DFT results

At the r²SCAN level, the interface between largely disordered Cd<sub>3</sub>Ru and a-ZrO<sub>2</sub>, with 7 interfacial O atoms per nm² (remark: a learned potential made the glass; this method failed its lab check) shows an effective work function of 4.746 eV.

According to r²SCAN, the interface between crystalline V<sub>3</sub>YN<sub>4</sub> and a-ZrO<sub>2</sub>, with 2 interfacial O atoms per nm² (remark: a learned potential made the glass; this method failed its lab check) has an effective work function of 4.019 eV.

At the r²SCAN level, the interface between largely disordered CdIr and a-Al<sub>2</sub>O<sub>3</sub>, with 4.5 interfacial O atoms per nm² (remark: a learned potential made the glass; this method failed its lab check) shows an effective work function of 5.133 eV.

At the r²SCAN level, Sc3Mo on amorphous ZrO2 (remark: a learned potential made the glass; this method failed a lab check: effective work function on HfO₂) shows an effective work function of 3.621 eV.

According to r²SCAN, the interface between Ni<sub>3</sub>Os and a-ZrO<sub>2</sub> (remark: a learned potential made the glass; this method failed a lab check: effective work function on HfO₂) has an effective work function of 4.393 eV.

According to r²SCAN, the interface between largely disordered CrTl and a-Al<sub>2</sub>O<sub>3</sub>, with 7 interfacial O atoms per nm² (remark: a learned potential made the glass; this method failed its lab check) has an effective work function of 4.572 eV.

At the r²SCAN level, crystalline Cr3Pt on amorphous Al2O3 with 7 O/nm² between them (remark: a learned potential made the glass; this method failed its lab check) shows an effective work function of 5.722 eV.

According to r²SCAN, the interface between crystalline Hf<sub>3</sub>AlC<sub>4</sub> and a-HfO<sub>2</sub>, with 2 interfacial O atoms per nm² (remark: a learned potential made the glass; this method failed its lab check) has an effective work function of 3.460 eV.

At the r²SCAN level, the interface between MgNb and a-SiO<sub>2</sub> (remark: a learned potential made the glass) shows an effective work function of 3.492 eV and a work function of the parted electrode of 3.333 eV.

According to r²SCAN, the interface between crystalline MoN and a-HfO<sub>2</sub>, with 2 interfacial O atoms per nm² (remark: a learned potential made the glass; this method failed its lab check) has an effective work function of 4.558 eV.

According to r²SCAN, the interface between largely disordered Zn<sub>3</sub>Au and a-Al<sub>2</sub>O<sub>3</sub>, with 4.5 interfacial O atoms per nm² (remark: a learned potential made the glass; this method failed its lab check) has an effective work function of 4.719 eV.

According to r²SCAN, crystalline MoWC2 on amorphous HfO2 with 7 O/nm² between them (remark: a learned potential made the glass; this method failed its lab check) has an effective work function of 4.465 eV.

According to r²SCAN, crystalline Nb on amorphous ZrO2 with 2 O/nm² between them (remark: a learned potential made the glass; this method failed its lab check) has an effective work function of 3.578 eV.

At the r²SCAN level, the interface between MoSi<sub>3</sub> and a-ZrO<sub>2</sub> (remark: a learned potential made the glass; this method failed a lab check: effective work function on HfO₂) shows an effective work function of 3.992 eV.

At the r²SCAN level, crystalline Hf3W on amorphous Al2O3 with 4.5 O/nm² between them (remark: a learned potential made the glass; this method failed its lab check) shows an effective work function of 3.336 eV.

At the r²SCAN level, the interface between largely disordered AuZn and a-ZrO<sub>2</sub>, with 4.5 interfacial O atoms per nm² (remark: a learned potential made the glass; this method failed its lab check) shows an effective work function of 4.848 eV.

According to r²SCAN, the interface between Be<sub>3</sub>Mo and a-SiO<sub>2</sub> (remark: a learned potential made the glass) has an effective work function of 3.755 eV and a work function of the parted electrode of 4.113 eV.

According to r²SCAN, the interface between W<sub>3</sub>Al and a-Al<sub>2</sub>O<sub>3</sub> (remark: a learned potential made the glass; this method failed a lab check: effective work function on HfO₂) has an effective work function of 3.822 eV.

At the r²SCAN level, the interface between crystalline Pt and a-Al<sub>2</sub>O<sub>3</sub>, with 7 interfacial O atoms per nm² (remark: a learned potential made the glass; this method failed its lab check) shows an effective work function of 6.885 eV.

At the r²SCAN level, the interface between crystalline Tc<sub>3</sub>Ni and a-Al<sub>2</sub>O<sub>3</sub>, with 7 interfacial O atoms per nm² (remark: a learned potential made the glass; this method failed its lab check) shows an effective work function of 5.422 eV.

At the r²SCAN level, the interface between crystalline W and a-HfO<sub>2</sub>, with 2 interfacial O atoms per nm² (remark: a learned potential made the glass; this method failed its lab check) shows an effective work function of 4.030 eV.

According to r²SCAN, crystalline NbTiC2 on amorphous ZrO2 with 4.5 O/nm² between them (remark: a learned potential made the glass; this method failed its lab check) has an effective work function of 3.686 eV.

At the r²SCAN level, Ti3Bi on amorphous HfO2 (remark: a learned potential made the glass; this method failed a lab check: effective work function on HfO₂) shows an effective work function of 3.420 eV.

According to r²SCAN, crystalline Pt3Ag on amorphous HfSiO4 (remark: a learned potential made the glass; this method failed its lab check) has an effective work function of 5.739 eV.